Simulation summary

formula	space group	system	theory	result
Sc3GeN2	No. 194	at 3 GPa	DFT-r2SCAN	cell volume per atom 13.8 Å^3/atom
C14 TiCr2	P63/mmc	-2.25% biaxial strain in the (10-10) plane, other dimensions held	DFT-PBEsol	calculated band gap 0.00 eV